| compound | space group | system | method | result |
|---|---|---|---|---|
| γ0-lithium magnesium orthosilicate | - | - | r2SCAN | mean vibrational wavenumber of the Li sublattice 420 cm^-1; mean vibrational wavenumber of the Mg sublattice 363 cm^-1; mean vibrational wavenumber of the Si sublattice 587 cm^-1; mean vibrational wavenumber of the O sublattice 493 cm^-1 |
| trigonal AlFeAg2O4 | P-3m1 | 300 K | r²SCAN+U | third- to second-order force ratio F3/F2 in percent at classical thermal displacements 16; four-phonon percentage of the total scattering rate of heat-carrying phonons 13; off-diagonal contribution to lattice thermal conductivity in percent 1 |
| fluorite calcium difluoride | - | 300 K | r2SCAN | median phonon MFP for thermal transport 9.1 nm; median group velocity of heat-carrying phonons 3.6 km/s; median lifetime of heat-carrying phonons 2.2 ps |
| orthorhombic ZnNa2Ge | Cmcm | - | HSE06+SOC | intrinsic Seebeck coefficient along the a axis at 300 K 67 uV/K; intrinsic Seebeck coefficient along the a axis at 600 K 84 uV/K; intrinsic Seebeck coefficient along the a axis at 900 K 91 uV/K; Seebeck coefficient Sb of the undoped material at 300 K -62 uV/K; Seebeck coefficient Sb of the undoped material at 600 K -55 uV/K; Seebeck coefficient Sb of the undoped material at 900 K -31 uV/K |